When an N atom (in a molecule with no bond to the surface; bonded to 2 C and Ta; one of 5 alike) of intact adsorbed Ta(NMe2)5 on α-cristobalite SiO2(101) with 4.9 Q³ silanols/nm² (0.61 nm⁻² coverage) is calculated with r²SCAN+rVV10 (remark: at best metastable, as a reacted form is lower), the internuclear distance of the nitrogen-carbon bond is 1.45 Å, the internuclear distance of the nitrogen-tantalum bond is 2.03 Å and the height relative to the topmost heavy atom of the surface before adsorption is 5.4 Å.
We ran RPBE//r²SCAN+rVV10 on the reaction H2S(g) → S(surface) + H2(g) on S/ZrN(100) with 14.3 S atoms nm⁻² adsorbed on the originally clean surface (periodic surface cell, 0.84 nm² in area) (remark: not checked against measurements; a rebuilt layer, which a real surface needn't reach; its electronic state is in doubt; the slab may be too thin) and found that its integral reaction energy at this coverage, averaged from zero coverage is -0.45 eV.
When a surface Al atom (bonded to 3 N, and to N of the adsorbate; level with the adsorbate-free surface's top heavy atom; one of 3 alike) beside the adsorbed product of the step Ti(NMe2)4 → Ti(NMe2)3* + NMe2* on bare, unpassivated (10-10) AlN (1.08 nm⁻² coverage) is calculated with HSE06 ΔSCF on r²SCAN+rVV10 geometries (remark: its lab check passed, but had no case like this; its calibration, in a metal, may not carry over; the product may have lower forms), the Al 2p3/2 binding energy (referenced to the vacuum level of the adsorbate-free surface, calibrated to one measured line) is 77.80 eV.
When an unsupported 0.75-nm-thick nanosheet with (100) faces, made of OsAl [Pm-3m] (5 atomic planes, top and bottom surfaces terminated by aluminum) is calculated with DFT-r2SCAN, the optimized spacing between layers 1 and 2, counted from the top surface is 1.254 Å, the optimized spacing between layers 2 and 3, counted from the top surface is 1.555 Å and the optimized spacing between layers 3 and 4, counted from the top surface is 1.555 Å.
When mode I cleavage on (111) in AlSb [F-43m] (interlayer spacing 2.67 Å at the cut, Al termination on one face and Sb on the other) is calculated with DFT-r2SCAN, the unrelaxed E_sep (opening δ = 0.15 Å) is 0.055 J/m², the unrelaxed E_sep (opening δ = 0.3 Å) is 0.187 J/m², the unrelaxed E_sep (opening δ = 0.45 Å) is 0.359 J/m², the unrelaxed E_sep (opening δ = 0.6 Å) is 0.550 J/m², the unrelaxed E_sep (opening δ = 0.66 Å) is 0.629 J/m² and the unrelaxed E_sep (opening δ = 0.8 Å) is 0.811 J/m².
When a 3-layer stack of α-In2Se3 (fourfold side down) in AbBcA CaAbC BcCaB stacking (stacking order: bottom → top, anions: uppercase) is calculated with rev-vdW-DF2 with spin-orbit coupling (remark: not checked against measurements; rough, as the gap is nearly or fully closed), the mean electrostatic potential at the atomic positions in layer 2 referenced to that in layer 1 (bottom layer counted first) is -636.3 mV and the mean electrostatic potential at the atomic positions in layer 3 referenced to that in layer 2 (bottom layer counted first) is -586.5 mV.
We ran DFT-r2SCAN on Ba on Hf's site next to F on O's site in monoclinic HfO2 [P21/c] (on the O site with 3 Hf neighbours at a mean 2.08 Å, net spin 1 μB at charge 0 and 0 μB at charge -1) (remark: one charge is never the lowest (negative U); from an extrapolated curve; such barriers missed their lab check, and real ones can be far lower) and found that its electron capture barrier from Marcus theory (initial charge state 0) is 1.55 eV.
We ran r²SCAN on HSE06 geometries on a zinc substitutional on gallium complexed with a manganese substitutional on gallium in hexagonal GaN (charge +1, spin 1, about Cs symmetry, nucleus: Ga with 4 N at 1.92 to 2.02 Å, 3.19 Å from the atom with the most spin, mean of 2 alike) and found that its nuclear quadrupole coupling constant (NQCC) of gallium-69 is 25.7 MHz and its local spin population from Voronoi analysis is 0.011 electrons.
We ran DFT-r2SCAN on a zirconium substitutional on gallium complexed with a zinc substitutional on gallium in monoclinic Ga2O3 (net charge 0, at the Ga lattice position having 6 O atoms 1.94 to 2.07 Å away) (remark: such values missed their lab check) and found that its O 1s binding energy shift relative to defect-free bulk in the initial-state approximation (single atom 1.3 Å from the defect centre) is 0.06 eV, its O 1s binding energy shift relative to defect-free bulk in the initial-state approximation (single atom 1.6 Å from the defect centre) is -0.20 eV, its O 1s binding energy shift relative to defect-free bulk in the initial-state approximation (single atom 2.4 Å from the defect centre) is -0.36 eV, its O 1s binding energy shift relative to defect-free bulk in the initial-state approximation (single atom 2.5 Å from the defect centre) is -0.30 eV, its O 1s binding energy shift relative to defect-free bulk in the initial-state approximation (single atom 2.6 Å from the defect centre) is 0.28 eV and its O 1s binding energy shift relative to defect-free bulk in the initial-state approximation (single atom 2.7 Å from the defect centre) is -0.02 eV.
When gaseous BMe(OiPr) (name: isopropoxo(methyl)boron) is calculated with binary-encounter-Bethe (BEB) theory on Hartree-Fock orbitals with an ωB97M-V threshold (remark: this method missed its lab check), the maximum total electron ionization cross section σ_max is 14.0 Å².
We ran HSE06-D3(BJ)//r²SCAN+rVV10 with a CCSD(T) cluster correction on the reaction N-SiH2I* + NH2 → N-SiH2(NH2)* + I (ligand's substitution by a radical; following N-H* + SiH2I2 → N-SiH2I* + HI; the grafted Si is bonded to one NH of the surface) on (0001) surface of β-Si3N4 covered with NH2 (6.0 nm⁻²) and NH (6.0 nm⁻²) (simulation box cross-sectional area: 1.50 nm2) (remark: not checked against measurements; its electronic state is in doubt; the products apart lie too high, without the free I atom's spin-orbit coupling) and found that its ΔE for desorption of the volatile product is 0.27 eV.
When a C atom (in C7H11HfN; bonded to 3 H and N; one of 2 alike) of the adsorbed product of the step O-H* + O-Hf(C5H5)(NMe2)2* → (O)2Hf(C5H5)(NMe2)* + HNMe2 (earlier: HfCp(NMe2)3 binds at O-H and loses NMe2 as HNMe2) on hexagonal La2O3(0001) hydroxylated to 10.0 OH groups/nm² (0.83 nm⁻² coverage) is calculated with r²SCAN on r²SCAN+rVV10 geometries (remark: one of several forms of this termination; the surface is metastable, as it has a lower form; the product may have lower forms), the net Bader charge of the carbon atom in the ground state is 0.34 e.